Simulation summary

We ran optB88-vdW on rev-vdW-DF2 geometries on an ordered monolayer of the sulfonic acid C18H38O3S (R-SO3H → RSO3* + H*, R = octadecyl, H* on a surface anion) on bare AlN(10-10) (4.32 molecules per nm², 2 per cell) (remark: this kind of calculation missed its lab check; such changes were mostly too negative) and found that its change in work function on coating (the step in the vacuum level, with no band bending) is -0.73 eV.

We ran rev-vdW-DF2 on Ir(cyclo[C(CH2CH2)CHCHCHCH])(chd)* on Ir(100) (chd: 1,3-cyclohexadiene) (remark: an adsorbate's ring lies on the surface, and has nearly left its metal; some starts fell apart, so it may be short-lived) and found that its net Bader charge on the adsorbate is -0.24 e, its work function change on adsorption (one adsorbate per 1.86 nm²) is -1.16 eV and its highest harmonic wavenumber of the adsorbate is 3097 cm-1.

We ran r2SCAN+rVV10//rev-vdW-DF2 on SiFCH3(ads) → SiCH3(ads) + F(ads) on HfSi(210) (Si termination, b < c < a setting) (remark: the same calculation in rev-vdW-DF2 missed its lab check) and found that its activation barrier from the adsorbed reactant is 0.17 eV.

We ran HSE06 on r2SCAN geometries on an In atom (bonded to 5 O; 2.86 Å from the defect) at interstitial H (charge -1; as H on metal; nearest metals In at 1.8 Å, Zn at 2.7 Å, In at 2.9 Å, In at 3.3 Å and Ga at 3.3 Å) in non-crystalline In–Ga–Zn oxide with [In]:[Ga]:[Zn] = 10:1:1 (remark: such values missed their lab check, which had only other elements; a learned potential made the glass; the structure isn't a minimum in HSE06; usually not the lowest form at this charge) and found that its quadrupole coupling C_Q of ¹¹⁵In is -200 MHz.

When Hf solute atom at the Σ9 (114) symmetric tilt grain boundary about the [1-10] axis in body-centred cubic Mo (one solute atom per 0.84 nm²) is calculated with RPBE (remark: only its sign in r2SCAN was checked against measurements), the Rice-Wang change in the work of separation per solute atom (negative if embrittling) (solute at its most stable site on either fracture surface) is 0.46 eV.

When rock salt Zn0.67Mg0.33O with La on 4.17% of the cation sites and compensating vacancies on 2.08% of the cation sites (stress-free, one quasi-random Zn29Mg16La2O48 cell) is calculated with r2SCAN+rVV10 (remark: not checked against measurements), the lattice constant a is 4.291 Å.

When the SiCl2N(CH3)2* fragmentation step giving N(CH3)2* + SiCl2* on a CoSi2(110) slab with an Co/Si mixed termination is calculated with harmonic transition-state theory on optB88-vdW//rev-vdW-DF2 (remark: the same calculation in rev-vdW-DF2 missed its lab check on barriers), the log10 of the forward rate constant in s⁻¹ (200 °C) is 6.5, the log10 of the forward rate constant in s⁻¹ (300 °C) is 7.7, the log10 of the forward rate constant in s⁻¹ (400 °C) is 8.5 and the log10 of the backward rate constant in s⁻¹ (300 °C, per site at unit coverages) is 6.7.

When N(CH3)2* on Al-terminated NiAl(100) is calculated with RPBE//rev-vdW-DF2 (remark: the same calculation in rev-vdW-DF2 missed its lab check), the formation energy (against CH4(g), NH3(g) and H2(g)) is 1.44 eV.

When an Al vacancy near the interface of pseudomorphic Al0.25Ga0.75N on GaN(0001) (3.5 Å into the Al0.25Ga0.75N from interface 2, the N face, (000-1), of GaN against Al0.25Ga0.75N, at a site bonded to 4 N) is calculated with r2SCAN (remark: one site in one model; shallow levels aren't counted; the defect moves or rebonds away from this site), the stable charge with the Fermi level at the VBM of GaN is 3 e and the stable charge with the Fermi level at the CBM of GaN is -3 e.

When a C atom (in C2H5O; bonded to 2 H, O and C) of reacted EtOH (split into C2H5O (on Y) and H (on O)) on bare bixbyite Y2O3(111) (coverage 0.52 per nm²) is calculated with r2SCAN+rVV10 (remark: other products may be lower), the bond length C-H is 1.10 Å, the bond length C-O is 1.41 Å, the bond length C-C is 1.52 Å and the height above the adsorbate-free surface's top heavy atom is 1.7 Å.

When initially bare cubic TaN(100), after adsorbing 2.6 H per nm² (0.77 nm² cell) is calculated with r2SCAN+rVV10 (remark: r2SCAN+rVV10's magnetism here may be an artefact; the starting surface has a lower form), the work function is 4.05 eV and the change in work function from the unmodified surface is 0.93 eV.

When an In atom (bonded to 5 O; 2.73 Å from the defect) at interstitial H (charge -1; as a hydroxyl; nearest metals Zn at 2.7 Å, In at 2.7 Å, In at 3.1 Å, Zn at 3.2 Å and Ga at 3.3 Å) in amorphous In-Ga-Zn oxide (In:Ga:Zn = 1:4:1) is calculated with r2SCAN (remark: such values missed their lab check, which had only other elements; a learned potential made the glass; metals trap two of the electrons, and in HSE06 such forms are almost never as stable as charge +1), the quadrupole coupling C_Q of ¹¹⁵In is -121 MHz and the field-gradient asymmetry η is 0.48.